## Ge1 O1 Se1 (space group #24)
r²SCAN results
mean net atomic charge of Ge from Bader analysis: 1.78 e
mean net atomic charge of O from Bader analysis: -1.25 e
mean net atomic charge of Se from Bader analysis: -0.52 e

## Al1 In1 O3 (space group #194)
r²SCAN results
mean net atomic charge of In from Bader analysis: 1.98 e
mean net atomic charge of Al from Bader analysis: 2.58 e
mean net atomic charge of O from Bader analysis: -1.52 e